Calculated properties

1. SiCl4 on Cp-covered NiSi(111) (mixed Ni/Si termination, initially 1.9 Cp ligands per nm²), 1.54 nm² surface supercell: optB88-vdW//rev-vdW-DF2 (remark: the same calculation in rev-vdW-DF2 missed its lab check on clean surfaces; the clean surface's cell may differ in width) change in adsorbate binding energy from the clean surface (positive = weakened, negative = strengthened) -0.19 eV
2. OH adsorbed on the Rh(111) surface with 1.9 preadsorbed EtCp ligands per nm², 1.57 nm² surface supercell: r²SCAN+rVV10//rev-vdW-DF2 (remark: the same calculation in rev-vdW-DF2 missed its lab check on clean surfaces; the slab's lower magnetic state isn't used; the clean surface's cell may differ in width) change in adsorbate binding energy from the clean surface (positive = weakened, negative = strengthened) 0.02 eV
3. TiCpCl3 adsorbed on Si-terminated C54-TiSi2(111) precovered with 3.3 (Cp) per nm², 1.82 nm² cell: rev-vdW-DF2 (remark: this method missed its lab check on clean surfaces; the clean surface's cell may differ in width) change in adsorbate binding energy from the clean surface (positive = weakened, negative = strengthened) -0.05 eV
4. atomic oxygen on the (110) surface of molybdenum precovered with 2.3 ethylcyclopentadienyl groups per square nanometer, 1.75 nm² surface supercell: optB88-vdW//rev-vdW-DF2 (remark: the same calculation in rev-vdW-DF2 missed its lab check on clean surfaces; the clean surface's cell may differ in width) change in adsorbate binding energy from the clean surface (positive = weakened, negative = strengthened) -0.01 eV
5. SiH3CH3 on Si-terminated Mo3Si(110) with 7.4 Br atoms per nm² preadsorbed, 1.35 nm² surface supercell: optB88-vdW//rev-vdW-DF2 (remark: the same calculation in rev-vdW-DF2 missed its lab check on clean surfaces; it binds differently on the clean surface) change in adsorbate binding energy from the clean surface (positive = weakened, negative = strengthened) 0.98 eV
6. Si2H6 adsorbed on the N(CH3)2-precovered Si-terminated NbSi2(10-12) surface (3.9 N(CH3)2/nm²), 1.53 nm² surface supercell: RPBE//rev-vdW-DF2 (remark: the same calculation in rev-vdW-DF2 missed its lab check on clean surfaces; the layer rearranges into a higher form than its reference, and a lower one may exist; an adsorbed state may be short-lived; it may split as it lands) change in adsorbate binding energy from the clean surface (positive = weakened, negative = strengthened) 1.15 eV
7. H2O adsorbed on Ru(0001) precovered with 1,5-cyclooctadiene at 1.3 molecules per nm², 1.59 nm² cell, cod: 1,5-cyclooctadiene: rev-vdW-DF2 (remark: this method missed its lab check on clean surfaces; the clean surface's cell may differ in width) change in adsorbate binding energy from the clean surface (positive = weakened, negative = strengthened) 0.10 eV
8. SiH3SiHSiH3 adsorbed on Si-terminated tetragonal MoSi2(112) precovered with 3.6 (Cp) per nm², 1.65 nm² surface supercell: rev-vdW-DF2 (remark: this method missed its lab check on clean surfaces; the layer rearranges into a higher form than its reference, and a lower one may exist; the search may have missed a lower arrangement of the layer; the clean surface's cell may differ in width) change in adsorbate binding energy from the clean surface (positive = weakened, negative = strengthened) 1.35 eV
9. SiH2I2 adsorbed on Si-terminated PtSi(011) (axes b < a < c) precovered with 3.8 CH3 per nm², 1.58 nm² surface supercell: RPBE//rev-vdW-DF2 (remark: the same calculation in rev-vdW-DF2 missed its lab check on clean surfaces; it binds differently on the clean surface) change in adsorbate binding energy from the clean surface (positive = weakened, negative = strengthened) 0.06 eV
10. atomic Co adsorbed on Al/Co-terminated CoAl(110) precovered with 6.6 Cl per nm², 0.91 nm² cell: rev-vdW-DF2 (remark: this method missed its lab check on clean surfaces; the program warned about an electronic state) change in adsorbate binding energy from the clean surface (positive = weakened, negative = strengthened) -0.08 eV
11. SiHI2 adsorbed on Si-terminated tetragonal WSi2(112) precovered with 6.4 CH per nm², 1.24 nm² cell: RPBE//rev-vdW-DF2 (remark: the same calculation in rev-vdW-DF2 missed its lab check on clean surfaces; the surface itself rearranges; the layer rearranges into a higher form than its reference, and a lower one may exist; an adsorbed state may be short-lived) change in adsorbate binding energy from the clean surface (positive = weakened, negative = strengthened) 0.41 eV
12. RuF5 on Al-terminated RuAl(100) with 11.2 F atoms per nm² preadsorbed, 1.07 nm² surface supercell: RPBE//rev-vdW-DF2 (remark: the same calculation in rev-vdW-DF2 missed its lab check on clean surfaces; the surface itself rearranges; the layer rearranges into a higher form than its reference, and a lower one may exist; it may split as it lands) change in adsorbate binding energy from the clean surface (positive = weakened, negative = strengthened) 4.92 eV
13. Al(CH3)2 on Cl-precovered (8.8 nm⁻²) Al-terminated γ-TiAl(110), 1.37 nm² surface supercell: rev-vdW-DF2 (remark: this method missed its lab check on clean surfaces; the surface itself rearranges; the layer rearranges into a lower form than its reference; an adsorbed state may be short-lived; the search may have missed a lower arrangement of the layer; may include a further rebuilding of the surface; the layer is metastable; it binds differently on the clean surface) change in adsorbate binding energy from the clean surface (positive = weakened, negative = strengthened) 0.05 eV
14. SiH3SiH2SiH2 adsorbed on Co/Si-terminated CoSi(100) precovered with 2.6 acac per nm², 1.56 nm² cell, acac: acetylacetonate: r²SCAN+rVV10//rev-vdW-DF2 (remark: the same calculation in rev-vdW-DF2 missed its lab check on clean surfaces; an adsorbate has partly split; an adsorbed state may be short-lived; the clean surface was searched harder than the layer; the slab's lower magnetic state isn't used; the clean surface's cell may differ in width) change in adsorbate binding energy from the clean surface (positive = weakened, negative = strengthened) 2.43 eV
15. Si2H6* on Si-terminated RhSi(011) (MnP prototype, b < a < c) at a preadsorbed Cl coverage of 8.8 nm⁻², 1.58 nm² surface supercell: rev-vdW-DF2 (remark: this method missed its lab check on clean surfaces; an adsorbed state may be short-lived; it binds differently on the clean surface) change in adsorbate binding energy from the clean surface (positive = weakened, negative = strengthened) 0.55 eV
16. Co(CO)3(NO) on Si-terminated CoSi2(111) with 5.4 Co atoms per nm² preadsorbed, 1.12 nm² surface supercell: r²SCAN+rVV10//rev-vdW-DF2 (remark: the same calculation in rev-vdW-DF2 missed its lab check on clean surfaces; may include the slab's own magnetism; an adsorbed state may be short-lived; it may split as it lands; it binds differently on the clean surface) change in adsorbate binding energy from the clean surface (positive = weakened, negative = strengthened) -2.49 eV
17. HCOO adsorbate on Ir(111) predosed with 1.9 hfac per square nanometre, 1.61 nm² cell, hfac: hexafluoroacetylacetonate: r²SCAN+rVV10//rev-vdW-DF2 (remark: the same calculation in rev-vdW-DF2 missed its lab check on clean surfaces; the clean surface's cell may differ in width) change in adsorbate binding energy from the clean surface (positive = weakened, negative = strengthened) -0.06 eV
18. TaCl5 adsorbed on the C2H5-precovered Al-terminated Al3Ta(110) surface (5.0 C2H5/nm²), 1.4 nm² surface supercell: RPBE//rev-vdW-DF2 (remark: the same calculation in rev-vdW-DF2 missed its lab check on clean surfaces; it binds differently on the clean surface) change in adsorbate binding energy from the clean surface (positive = weakened, negative = strengthened) 1.23 eV
19. Cu(hfac)(cod) adsorbed on Al-terminated θ-CuAl2(001) precovered with 13.7 H per nm², 1.83 nm² cell, cod: 1,5-cyclooctadiene, hfac: hexafluoroacetylacetonate: r²SCAN+rVV10//rev-vdW-DF2 (remark: the same calculation in rev-vdW-DF2 missed its lab check on clean surfaces; the surface itself rearranges; the layer rearranges into a higher form than its reference, and a lower one may exist; an adsorbed state may be short-lived; it may split as it lands; a bond is so stretched that an adsorbate may be little more than its pieces; may include a further rebuilding of the surface; it binds differently on the clean surface) change in adsorbate binding energy from the clean surface (positive = weakened, negative = strengthened) -0.22 eV
20. SiH4 adsorbed on Ru/Si-terminated CsCl-type RuSi(110) precovered with 3.1 PF3 per nm², 0.97 nm² surface supercell: RPBE//rev-vdW-DF2 (remark: the same calculation in rev-vdW-DF2 missed its lab check on clean surfaces; an adsorbed state may be short-lived; it may split as it lands) change in adsorbate binding energy from the clean surface (positive = weakened, negative = strengthened) 0.50 eV